DFT results

| Compound | System | Functional | Remark | Energy change from the stoichiometric interface (relative to N2 at 0 K, uncorrected) [eV per N removed] |
|---|---|---|---|---|
| (0001)-oriented wurtzite Al0.67Sc0.33N between shorted (111)-oriented platinum electrodes | 8 cation planes thick, ordered alloy with zigzag chains of the rarer cation, fcc Pt strained to fit the film, abrupt single-domain model, with 1/3 N removed for each outermost cation at its top interface, polarized away from the top interface | LDA on r2SCAN+rVV10 geometries | not checked against measurements; includes any change in the interface's reconstruction | 1.43 |